DFT results

| crystal | space group | system | method | remark | result | measured |
|---|---|---|---|---|---|---|
| PbZn2TiO6 | R3, no. 146 | - | r²SCAN+rVV10 | - | formation enthalpy -1.95 eV/atom | - |
| Li2SrO2 | P-3m1, no. 164 | - | r2SCAN meta-GGA | - | mass density 3.73 g/cm^3; energy relative to the most stable decomposition products 54 meV/atom; cohesive energy 4.45 eV/atom | - |
| BeCrO4 (beryllium chromate) | I-4, no. 82 | - | r²SCAN+U | - | formation enthalpy -2.04 eV/atom | - |
| GaAs, doped with 10^20.7 cm⁻³ Be, grown at 1000 °C with anion share 0.69 and 10^−1 bar of hydrogen, annealed at 550 °C | - | - | Our DFT code (r²SCAN) | in holes, at the solubility limit | common logarithm of the doping limit per cubic centimetre 20.74 | - |
| CuGaSe2, doped with 10^17.9 cm⁻³ Be, grown at 900 °C with anion share 1 and copper share 1 and 10^−2 bar of hydrogen, annealed at 400 °C | - | - | HSE (33% exact exchange) defect energies with mass action | - | log₁₀ of the concentration of compensating charges in cm⁻³ 17.59; thermodynamic supersaturation -0.703 eV | - |
| SnRu2Mo4Se8 | P-1, no. 2 | - | r²SCAN+rVV10 | - | formation enthalpy -0.52 eV/atom | - |
| YOs2RhB2 | Cmmm, no. 65 | (110) facet | r2SCAN meta-GGA | - | γ_surf 2.48 J/m² | - |
| Ba7Al10 | R-3m, no. 166 | - | DFT (PBE) | - | cell volume per atom 30.6 Å3/atom | - |
| Si(tBu)2(OMe)2, 200 °C | - | - | Our DFT code (PBE-D3) | - | ETS on oxide 0.85 eV; surface reaction energy on oxide -0.34 eV; base-10 logarithm of the selectivity for oxide 3.79 | - |
| CsCl-type ZrPd | - | (110) facet | r²SCAN+rVV10 | - | work function φ 3.81 eV | - |
| Ba2PdH | R-3m, no. 166 | - | DFT (PBEsol) | - | formation enthalpy -0.40 eV/atom | - |
| HoWO4Cl | C2/m | - | r2SCAN meta-GGA | - | electron polaron level depth (E_CBM − ε_pol) 2.12 eV; EST (electron) 0.76 eV; W-centered electron polaron level depth 2.12 eV | - |
| Au overlayer on Ag(111) | - | - | Our DFT code (PBE) | - | mean d-band energy -3.49 eV; energy of the most favorable exchange with the second layer -0.04 eV; residual of OH from the linear scaling relationship (LSR) 0.10 eV; η(ORR) 0.734 V | - |
| La3Ni4Si4 | I4mm, no. 107 | - | r2SCAN meta-GGA | - | formation enthalpy -0.70 eV/atom | - |
| MgGa2GeO6 | R3, no. 146 | - | r²SCAN+rVV10 | - | cell volume per atom 9.5 Å3/atom | - |
| ReTeSe | P-1, no. 2 | - | r²SCAN+rVV10 | - | mass density 9.39 g/cm^3; cohesive energy 4.64 eV/atom | - |
| BaInSnH | P3m1, no. 156 | - | r²SCAN+rVV10 | - | mass density 5.88 g/cm^3; cohesive energy 3.28 eV/atom | - |
| CuI:S ([S] = 10^16.5 cm⁻³, growth temperature 350 °C, anion share 0.74) | - | - | VASP (PBEsol with hybrid band edges) | - | log10 of the hole concentration in cm⁻³ 19.12; EA − EV 0.327 eV; log₁₀ of the concentration of compensating charges in cm⁻³ 18.14; common logarithm of the solubility per cubic centimeter 18.35; thermodynamic supersaturation -0.116 eV | - |
| Bi2O2Se (bismuth oxyselenide) | I4/mmm, no. 139 | - | r²SCAN+rVV10 | - | magnetic moment 0.00 Bohr magnetons per atom | - |
| ThSi | Pnma | (001) surface | DFT (PBE) | - | γ_surf 1.12 J/m² | - |
| Np3Sn5Si2 | Cmmm, no. 65 | - | r2SCAN meta-GGA | - | formation enthalpy -0.35 eV/atom | - |
| SmVO4 (samarium orthovanadate) | I41/a, no. 88 | (112) facet | r2SCAN meta-GGA | - | γ_surf 1.03 J/m² | - |
| AlB2-type calcium diboride | - | - | DFT (PBE) | - | magnetic moment 0.00 Bohr magnetons per atom | - |
| SrRh | P63/mmc | - | r2SCAN meta-GGA | - | formation enthalpy -0.24 eV/atom | - |
| SrYAl6 | P4/nmm, no. 129 | - | r2SCAN meta-GGA | - | magnetic moment 0.00 Bohr magnetons per atom | - |
| ZnAl2Rh2O7 | P-1, no. 2 | - | r2SCAN meta-GGA | - | bulk elastic modulus 185 GPa | - |
| In2TeSe4 | I4/m, no. 87 | - | HSE06 hybrid DFT | - | calculated energy band gap 2.05 eV | - |
| Hf2HgC | P63/mmc, no. 194 | - | r²SCAN+rVV10 | - | mass density 13.90 g/cm^3; energy relative to the most stable decomposition products -107 meV/atom; cohesive energy 6.20 eV/atom; DOS at EF 0.35 per eV per atom | - |
| Bi2HgS4 | C2/m, no. 12 | - | r²SCAN+rVV10 | - | magnetic moment 0.00 Bohr magnetons per atom | - |
| CuS | F-43m | - | r2SCAN meta-GGA | - | mass density 4.61 g/cm^3; cohesive energy 3.70 eV/atom; DOS at EF 0.824 per eV per atom | CuS (P63/mmc): density = 4.6 g/cm³ (288 to 298 K), cohesive energy = 668 kJ/mol (heats of formation) |
| SiO2: α-quartz with 1 F, 1 N and 3 H added, in charge state −1, structure 873466 | - | - | Our DFT code (PBEsol) | - | ΔE vs. initial structure -1.04 eV | - |
| Co2GaGe2 | P-3m1, no. 164 | - | DFT (PBE) | - | magnetic moment 0.00 Bohr magnetons per atom | - |